DFT results

Task: estimate the TASK result for HfZr2S2Se4 (P3m1).
Answer: calculated energy band gap 1.06 eV

Task: estimate the DFT (LDA) result for trigonal CdHgTe<sub>2</sub> (P3m1).
Answer: calculated energy band gap 0.00 eV

Task: estimate the HISS result for monoclinic P<sub>2</sub>S<sub>3</sub> (P2<sub>1</sub>/c) (on the lattice of As2S3).
Answer: calculated energy band gap 3.44 eV

Q: What does HISS give for hexagonal Ag<sub>2</sub>InGaO<sub>4</sub> (P-6m2)?
A: The calculated energy band gap is 2.56 eV.

Q: What does optB88-vdW give for Co2Ni4In2BC (I4/mmm)?
A: The calculated energy band gap is 0.00 eV.

Q: What does evGW0@r2SCAN give for trigonal ScAlWO<sub>6</sub> (P-31c)?
A: The calculated energy band gap is 4.42 eV.

Task: estimate the hybrid DFT (HSE06) result for monoclinic K<sub>2</sub>LaYTe<sub>4</sub> (P2/m).
Answer: calculated energy band gap 2.10 eV

Task: estimate the DFT-PBEsol result for cubic AlHfPtPd (F-43m).
Answer: calculated energy band gap 0.00 eV